Computed values

bare Ru(0001), reaction [C5H6O2]H* + AlMe2(OiPr) → [C5H6O2]AlMe(OiPr)* + CH4 (AlMe2(OiPr) = isopropoxodimethylaluminium) at a full inhibitor layer of acetylacetone (enol) (bound by Hacac → C5H7O2* + ½ H2; 2.5 per nm²), 1.57 nm² cell, gas at 10 Pa | transition-state theory on r²SCAN+rVV10 (remark: not checked against measurements; with estimated vibrations) | log10 of the site-normalized net reaction rate in s⁻¹ at 150 °C, with competing channels neglected: -5.4 | log10 of the site-normalized net reaction rate in s⁻¹ at 250 °C, with competing channels neglected: -2.4 | log10 of the site-normalized net reaction rate in s⁻¹ at 350 °C, with competing channels neglected: -2.2
non-crystalline SiO₂ with 4.1 surface OH groups per square nanometer, reaction [C2H2N3]* + HfCl4 → Cl* + [C2H2N3]HfCl3 at a full inhibitor layer of 1,2,4-triazole (bound by triazole + OH* → C2H2N3* + H2O; 3.4 per nm²), less one molecule per cell,, supercell area 1.45 nm², p_gas = 10 Pa | transition-state theory on ωB97M-V//r²SCAN+rVV10 (remark: not checked against measurements; one patch of a glass that a learned potential made; the slab has a lower form; with estimated vibrations) | log10 of the site-normalized net reaction rate in s⁻¹ at 150 °C, with competing channels neglected: -6.9 | log10 of the site-normalized net reaction rate in s⁻¹ at 250 °C, with competing channels neglected: -3.1 | log10 of the site-normalized net reaction rate in s⁻¹ at 350 °C, with competing channels neglected: -0.8
Cu₂O(100) with 5.6 bridging OH per 100 Å² (model for the native oxide on copper), reaction HfCpCl3 → Hf(C5H5)Cl2* + Cl* (with one of the surface's OH pulled off it and onto the Hf, so that the unit has no bond to the surface; HfCpCl3 = trichloro(cyclopentadienyl)hafnium), supercell area 1.43 nm², p_gas = 10 Pa | transition-state theory on HSE06-D3(BJ)//r²SCAN+rVV10 (remark: r2SCAN+rVV10 missed its lab check on sticking probabilities; a product has no bond to the surface, and might desorb; an approximate top, which may be no true saddle; includes a rearrangement of the surface; the product can fall back, so it assumes a further step that takes 1 s; with estimated vibrations) | log10 of the site-normalized net reaction rate in s⁻¹ at 150 °C, with competing channels neglected: 1.0 | log10 of the site-normalized net reaction rate in s⁻¹ at 250 °C, with competing channels neglected: 0.7 | log10 of the site-normalized net reaction rate in s⁻¹ at 350 °C, with competing channels neglected: -1.3 | log10 of the site-normalized net reaction rate in s⁻¹ at 450 °C, with competing channels neglected: -3.0
non-crystalline HfO₂ with 6.7 surface OH groups per square nanometer, reaction O-[C5H13O2Si]* + HfCp2Me2 → O-Hf(C5H5)2Me* + [C5H13O2Si]Me* (HfCp2Me2 = bis(cyclopentadienyl)dimethylhafnium) at a full inhibitor layer of trimethoxy(propyl)silane (bound by Si(nPr)(OMe)3 + H* → SiC5H13O2* + CH4O; 2.5 per nm²), less one molecule per cell,, supercell area 1.19 nm², p_gas = 10 Pa | transition-state theory on r²SCAN+rVV10 (remark: not checked against measurements; an unconfirmed saddle; one patch of a glass that a learned potential made; the product can fall back, so it assumes a further step that takes 1 s; with estimated vibrations) | log10 of the site-normalized net reaction rate in s⁻¹ at 150 °C, with competing channels neglected: -17.5 | log10 of the site-normalized net reaction rate in s⁻¹ at 250 °C, with competing channels neglected: -14.7 | log10 of the site-normalized net reaction rate in s⁻¹ at 350 °C, with competing channels neglected: -13.9
bare W(110), reaction [C2H5O]* + Hf(NEtMe)4 → NEtMe* + [C2H5O]Hf(NEtMe)3 (Hf(NEtMe)4 = tetrakis(ethylmethylamido)hafnium) at a full inhibitor layer of ethanol (bound by EtOH → C2H5O* + ½ H2; 6.7 per nm²), less one molecule per cell,, 1.48 nm² cell, gas at 10 Pa | transition-state theory on r²SCAN+rVV10 (remark: not checked against measurements; an inhibitor lifts off the surface, over an unknown barrier; from a constrained structure, not a true saddle; the final products' energy is unknown; the reference layer relaxed to a lower form; with estimated vibrations) | log10 of the site-normalized net reaction rate in s⁻¹ at 150 °C, with competing channels neglected: -35.9 | log10 of the site-normalized net reaction rate in s⁻¹ at 250 °C, with competing channels neglected: -30.4 | log10 of the site-normalized net reaction rate in s⁻¹ at 350 °C, with competing channels neglected: -26.7
non-crystalline Si₃N₄ with 4.3 surface NH₂ and 4.3 surface NH per square nanometer, reaction [C11H19O2]* + Ru(EtCp)2 → EtCp* + [C11H19O2]Ru(EtCp) (Ru(EtCp)2 = bis(ethylcyclopentadienyl)ruthenium) at a full inhibitor layer of 2,2,6,6-tetramethyl-3,5-heptanedione (enol) (bound by Hthd + NH2* → C11H19O2* + NH3; 1.7 per nm²), less one molecule per cell,, supercell area 1.16 nm², p_gas = 10 Pa | transition-state theory on r²SCAN+rVV10 (remark: not checked against measurements; crowded by its periodic images; from a constrained structure, not a true saddle; its edge-sharing tetrahedra may be unusually reactive; one patch of a glass that a learned potential made; the final products' energy is unknown; the reference layer relaxed to a lower form; the slab has a lower form; with estimated vibrations) | log10 of the site-normalized net reaction rate in s⁻¹ at 150 °C, with competing channels neglected: -78.9 | log10 of the site-normalized net reaction rate in s⁻¹ at 250 °C, with competing channels neglected: -64.1 | log10 of the site-normalized net reaction rate in s⁻¹ at 350 °C, with competing channels neglected: -54.0
bare molybdenum(110), reaction MoO2Cl2 → MoOCl2* + O* at a full inhibitor layer of pyrrole (bound by pyrrole → C4H4N* + ½ H2; 4.6 per nm²), supercell area 1.54 nm², p_gas = 10 Pa | transition-state theory on optB88-vdW//r²SCAN+rVV10 (remark: not checked against measurements; from a constrained structure, not a true saddle; includes a rearrangement of the surface; the adsorbed precursor is ionized, so this holds only at about one per cell; the inhibitors move aside, over an unknown barrier; the product can fall back, so it assumes a further step that takes 1 s; the top may be a constrained point on the way into the layer; with estimated vibrations) | log10 of the site-normalized net reaction rate in s⁻¹ at 250 °C, with competing channels neglected: 1.4 | log10 of the site-normalized net reaction rate in s⁻¹ at 400 °C, with competing channels neglected: -2.0 | log10 of the site-normalized net reaction rate in s⁻¹ at 550 °C, with competing channels neglected: -4.2
TiN (100), bare, reaction [C2H5O]* + Ru(PhEt)(Et-chd) → [C2H5O]Ru(PhEt)* + Et-chd (Ru(PhEt)(Et-chd) = (1-ethyl-1,4-cyclohexadiene)(ethylbenzene)ruthenium) at a full inhibitor layer of ethanol (bound by EtOH → C2H5O* + ½ H2; 6.7 per nm²), less one molecule per cell,, supercell area 1.78 nm², p_gas = 10 Pa | transition-state theory on r²SCAN+rVV10 (remark: not checked against measurements; from a constrained structure, not a true saddle; its electronic state is in doubt; the final products' energy is unknown; with estimated vibrations) | log10 of the site-normalized net reaction rate in s⁻¹ at 150 °C, with competing channels neglected: -41.8 | log10 of the site-normalized net reaction rate in s⁻¹ at 250 °C, with competing channels neglected: -34.0 | log10 of the site-normalized net reaction rate in s⁻¹ at 350 °C, with competing channels neglected: -28.8
amorphous Al2O3 with 7.2 OH per nm², reaction O-[C4H12NSi]* + HfCl4 → O-HfCl3* + [C4H12NSi]Cl at a full inhibitor layer of bis(dimethylamino)dimethylsilane (bound by SiMe2(NMe2)2 + H* → SiC4H12N* + C2H7N; 1.8 per nm²), less one molecule per cell,, 1.11 nm² cell, gas at 10 Pa | transition-state theory on ωB97M-V//r²SCAN+rVV10 (remark: not checked against measurements; an unconfirmed saddle; one patch of a glass that a learned potential made; the slab has a lower form; with estimated vibrations) | log10 of the site-normalized net reaction rate in s⁻¹ at 150 °C, with competing channels neglected: -19.8 | log10 of the site-normalized net reaction rate in s⁻¹ at 250 °C, with competing channels neglected: -13.6 | log10 of the site-normalized net reaction rate in s⁻¹ at 350 °C, with competing channels neglected: -9.3
bare Co(0001), reaction [C2H3O2]* + MoCl5 → Cl* + [C2H3O2]MoCl4* at a full inhibitor layer of acetic acid (bound by AcOH → C2H3O2* + ½ H2; 6.8 per nm²), less one molecule per cell,, 1.47 nm² cell, gas at 10 Pa | transition-state theory on rev-vdW-DF2//r²SCAN+rVV10 (remark: not checked against measurements; from a constrained structure, not a true saddle; the adsorbed precursor is ionized, so this holds only at about one per cell; the product can fall back, so it assumes a further step that takes 1 s; the rate leaves out the wait in a deeper state, so may be far too fast; the top may be a constrained point on the way into the layer; with estimated vibrations) | log10 of the site-normalized net reaction rate in s⁻¹ at 250 °C, with competing channels neglected: 3.9 | log10 of the site-normalized net reaction rate in s⁻¹ at 400 °C, with competing channels neglected: 0.5 | log10 of the site-normalized net reaction rate in s⁻¹ at 550 °C, with competing channels neglected: -2.1
non-crystalline TiO₂ with 4.1 surface OH groups per square nanometer, reaction O-[C4H12NSi]* + MoO2Cl2 → O-MoOCl2(O[C4H12NSi])* at a full inhibitor layer of bis(dimethylamino)dimethylsilane (bound by SiMe2(NMe2)2 + H* → SiC4H12N* + C2H7N; 2.0 per nm²), less one molecule per cell,, supercell area 1.46 nm², p_gas = 10 Pa | transition-state theory on HSE06-D3(BJ)//r²SCAN+rVV10 (remark: not checked against measurements; one patch of a glass that a learned potential made; the product can fall back, so it assumes a further step that takes 1 s; with estimated vibrations) | log10 of the site-normalized net reaction rate in s⁻¹ at 250 °C, with competing channels neglected: -2.7 | log10 of the site-normalized net reaction rate in s⁻¹ at 400 °C, with competing channels neglected: -5.3 | log10 of the site-normalized net reaction rate in s⁻¹ at 550 °C, with competing channels neglected: -7.0
bare copper(111), reaction Hf(NEtMe)4 → Hf(NEtMe)3* + NEtMe* (Hf(NEtMe)4 = tetrakis(ethylmethylamido)hafnium) at a full inhibitor layer of pyridine (bound by pyridine → C5H4N* + ½ H2; 4.7 per nm²), supercell area 1.48 nm², p_gas = 10 Pa | transition-state theory on rev-vdW-DF2//r²SCAN+rVV10 (remark: not checked against measurements; a surface atom is drawn up, over an unknown barrier; from a constrained structure, not a true saddle; the final products' energy is unknown; with estimated vibrations) | log10 of the site-normalized net reaction rate in s⁻¹ at 150 °C, with competing channels neglected: -40.3 | log10 of the site-normalized net reaction rate in s⁻¹ at 250 °C, with competing channels neglected: -33.7 | log10 of the site-normalized net reaction rate in s⁻¹ at 350 °C, with competing channels neglected: -29.2